{"compound": "monoclinic Sc3Ga2AlN6", "space_group": "Cm", "system": "neutral vacant Ga site (site 2 of 2), 36-atom supercell", "method": "PBEsol0", "calculated largest energy gap near the Fermi level [eV]": 1.598, "calculated HOMO-LUMO energy gap ΔEHL [eV]": 1.580, "max. atomic spin moment ms [Bohr magnetons]": 0.619}
{"compound": "rhombohedral barium metatitanate", "system": "La substituting for Ba, 25% La doping", "experiment": "BaTiO3 (P4mm): band gap = 3.3 eV (n-type)", "method": "HSE06", "calculated largest energy gap near the Fermi level [eV]": 3.494, "calculated HOMO-LUMO energy gap ΔEHL [eV]": 0.000}
{"compound": "trigonal HfSnSe4", "space_group": "P-3m1", "system": "neutral vacant Hf site, 24-atom supercell", "method": "HSE03", "remark": "doubtful: the moment doesn't fit the electron count, so bands are partly filled on this k-mesh", "calculated largest energy gap near the Fermi level [eV]": 0.360, "calculated HOMO-LUMO energy gap ΔEHL [eV]": 0.000, "total spin moment per cell [Bohr magnetons]": 1, "max. atomic spin moment ms [Bohr magnetons]": 0.112}
{"compound": "ZnGeN2", "space_group": "R-3m", "system": "Mg substituting for Zn, 1 in 7", "experiment": "undoped ZnGeN2 (Pna21): band gap = 3.2 eV", "method": "HSE06@PBE", "calculated largest energy gap near the Fermi level [eV]": 2.103, "calculated HOMO-LUMO energy gap ΔEHL [eV]": 2.103}
{"compound": "orthorhombic NaIO2F2", "space_group": "Cmcm", "system": "Cd substituting for Na, 1 of 4 replaced", "method": "HSE06", "remark": "doubtful: a missing or small moment may come from starting with too little spin, or none", "calculated largest energy gap near the Fermi level [eV]": 3.819, "calculated HOMO-LUMO energy gap ΔEHL [eV]": 0.000, "total spin moment per cell [Bohr magnetons]": 0.000, "max. atomic spin moment ms [Bohr magnetons]": 0.000}
{"compound": "hexagonal Sc2O2S (scandium oxysulphide)", "space_group": "P63/mmc", "system": "neutral vacant Sc site, 30-atom supercell", "method": "HSE06", "remark": "doubtful: the moment doesn't fit the electron count, so bands are partly filled on this k-mesh", "calculated largest energy gap near the Fermi level [eV]": 3.116, "calculated HOMO-LUMO energy gap ΔEHL [eV]": 0.000, "total spin moment per cell [Bohr magnetons]": 0.771, "max. atomic spin moment ms [Bohr magnetons]": 0.138}
{"compound": "alpha-LiSiNO", "method": "LDA", "calculated largest energy gap near the Fermi level [eV]": 5.213, "calculated HOMO-LUMO energy gap ΔEHL [eV]": 5.213}
{"compound": "cubic CsKMnH6", "space_group": "F-43m", "system": "Cr substituting for Mn, 1 of 4 replaced", "method": "PBEsol", "calculated largest energy gap near the Fermi level [eV]": 2.084, "calculated HOMO-LUMO energy gap ΔEHL [eV]": 0.000}